First-principles data

CaInF6 (Fm-3m, no. 225), (001) biaxial strain, ε = +1.5%; DFT-PBEsol; E(ε) − E(0): 3.464 meV/atom; average in-plane normal stress (+ tensile, − compressive): 1.809 GPa
Cd4ZnHgSe5Te (Cm), +1.5% uniaxial strain along [001]; DFT-PBEsol; E(ε) − E(0): 0.729 meV/atom; uniaxial tensile stress (negative in compression): 0.599 GPa
delafossite AgGaO2 (R-3m, no. 166), uniaxial [0001] strain of -0.8%; WC; E(ε) − E(0): 1.012 meV/atom; uniaxial tensile stress (negative in compression): -3.394 GPa
rosiaite (PbSb2O6), (0001) biaxial strain, ε = -3%; MACE-MPA-0 (machine-learned potential); E(ε) − E(0): 22.07 meV/atom; average in-plane normal stress (+ tensile, − compressive): -7.868 GPa
CuGaSnSe4 (I-4, no. 82), (001) biaxial strain, ε = +2%; DFT-r2SCAN; E(ε) − E(0): 3.146 meV/atom; average in-plane normal stress (+ tensile, − compressive): 1.004 GPa
Y2C3N6 (C2/m, no. 12), uniaxial strain ∥ [010]: +2%, transverse dimensions constant; SevenNet-l3i5 (machine-learned potential); E(ε) − E(0): 1.862 meV/atom; uniaxial tensile stress (negative in compression): 2.228 GPa
TiV2NiSi2 (R-3m, no. 166), (0001) biaxial strain, ε = -1.5%; DFT-r2SCAN; E(ε) − E(0): 3.910 meV/atom; average in-plane normal stress (+ tensile, − compressive): -2.486 GPa
V11Co (Immm), -1.2% uniaxial strain along [001]; MEAM (force field); E(ε) − E(0): 0.851 meV/atom; uniaxial tensile stress (negative in compression): -1.673 GPa
Mg4IrPtAl2 (P-6m2, no. 187), (0001) biaxial strain, ε = +1%; DFT-PBEsol (remark: doubtful); E(ε) − E(0): 2.681 meV/atom
La4IrRh3Au2 (Cm, no. 8), uniaxial strain ∥ [100]: +2.25%, transverse dimensions constant; SevenNet-0 (machine-learned potential); E(ε) − E(0): 3.437 meV/atom; uniaxial tensile stress (negative in compression): 2.007 GPa
NaSrRhF6 (P312), +0.8% biaxial strain in the (0001) plane; DFT-r2SCAN; E(ε) − E(0): 0.272 meV/atom; average in-plane normal stress (+ tensile, − compressive): 0.459 GPa
Zn4InAlO7 (P63/mmc, no. 194), uniaxial [1-100] strain of -2.4%; MACE-MPA-0 (machine-learned potential); E(ε) − E(0): 2.989 meV/atom; uniaxial tensile stress (negative in compression): -3.267 GPa